{"formula": "ZnRu2O6", "sg": "P4_2/mnm", "case": "point defect Ir_Ru, 1 out of 8", "xc": "DFT-LDA", "remark": "doubtful: the average over energy may be far from the value at the Fermi level itself, and can even change the other way", "electronic density of states near the Fermi level (within about 0.4 eV) [states/eV per atom]": 0.569}
{"formula": "Hf6B3N2", "sg": "C2/m", "xc": "revTPSS", "electronic density of states near the Fermi level (within about 0.4 eV) [states/eV per atom]": 0.380}
{"formula": "Hf4Zr2AlAs2", "sg": "Amm2", "xc": "GGA-PBEsol", "electronic density of states near the Fermi level (within about 0.4 eV) [states/eV per atom]": 0.437, "polycrystalline shear modulus in the Voigt-Reuss-Hill approximation [GPa]": 69.14, "Young's modulus E in the Hill approximation [GPa]": 176.9, "highest Γ-point phonon frequency of the simulation cell [1/cm]": 433.6, "alloy formation enthalpy from the P-62m parent compounds Zr6AlAs2 and Hf6AlAs2 [meV/atom]": 27.51, "Poisson's ratio (Voigt–Reuss–Hill average)": 0.279}
{"formula": "ThSi2-type YSi2", "sg": "I41/amd", "case": "Ti substituting for Y, 1 in 10", "xc": "optB88-vdW", "electronic density of states near the Fermi level (within about 0.4 eV) [states/eV per atom]": 0.432}
{"formula": "V2Mo2STe7", "sg": "P3m1", "case": "point defect Fe_V (6-fold site), 1 out of 6", "xc": "r²SCAN+rVV10", "electronic density of states near the Fermi level (within about 0.4 eV) [states/eV per atom]": 0.401, "spin polarization ratio near the Fermi energy [%]": 24.66, "net μ_spin per cell [μ_B]": 8.626, "maximum site-projected spin moment [μ_B]": 2.710}
{"formula": "Ga3Sc5", "sg": "C2/m", "case": "point defect Al_Ga (site 2 of 2), 1 out of 12", "xc": "GGA-PBEsol", "electronic density of states near the Fermi level (within about 0.4 eV) [states/eV per atom]": 0.997}
{"formula": "Ti3Si", "sg": "Cmcm", "case": "point defect Ga_Si, 1 out of 8", "xc": "GGA-PBEsol", "electronic density of states near the Fermi level (within about 0.4 eV) [states/eV per atom]": 1.002}
{"formula": "Ca4Zn3Sn", "sg": "R-3m", "case": "Ga substituting for Zn (8-fold site), 1 in 12", "xc": "BLYP", "electronic density of states near the Fermi level (within about 0.4 eV) [states/eV per atom]": 0.570}
{"formula": "SnIn2GeTe4", "sg": "P2/m", "case": "point defect Vac_Ge⁰, supercell size: 32 atoms", "xc": "HSE06 hybrid DFT", "electronic density of states near the Fermi level (within about 0.4 eV) [states/eV per atom]": 0.331}
{"formula": "Pd5ScTe", "sg": "P4/mmm", "case": "point defect C_i⁰, supercell size: 28 atoms", "xc": "OFR2", "electronic density of states near the Fermi level (within about 0.4 eV) [states/eV per atom]": 0.449}
{"formula": "FeAl3Si2", "sg": "Pbcn", "xc": "HSE06 hybrid DFT", "electronic density of states near the Fermi level (within about 0.4 eV) [states/eV per atom]": 0.211}
{"formula": "HfNiCuIn", "sg": "F-43m", "case": "Ti substituting for Hf, 1 in 8", "xc": "OFR2", "electronic density of states near the Fermi level (within about 0.4 eV) [states/eV per atom]": 0.446}
{"formula": "Sn5Ge2Si3", "sg": "Imm2", "case": "point defect Sn_Ge⁰ (site 2 of 2), supercell size: 30 atoms", "xc": "HSE06 hybrid DFT", "electronic density of states near the Fermi level (within about 0.4 eV) [states/eV per atom]": 0.053}
{"formula": "Au3Mg5", "sg": "P6_3/mcm", "case": "point defect Li_Mg (8-fold site), 1 out of 20", "xc": "rev-vdW-DF2", "remark": "doubtful", "electronic density of states near the Fermi level (within about 0.4 eV) [states/eV per atom]": 0.318}
{"formula": "HfCo2Ge2", "sg": "Fmmm", "xc": "optB88-vdW", "electronic density of states near the Fermi level (within about 0.4 eV) [states/eV per atom]": 0.682}
{"formula": "ErCoIn5", "sg": "P4/mmm", "case": "Cu substituting for Co, 1 in 4", "xc": "GGA-PBEsol", "remark": "doubtful", "electronic density of states near the Fermi level (within about 0.4 eV) [states/eV per atom]": 1.125, "spin polarization ratio near the Fermi energy [%]": 4.54, "net μ_spin per cell [μ_B]": 0.201, "maximum site-projected spin moment [μ_B]": 2.445}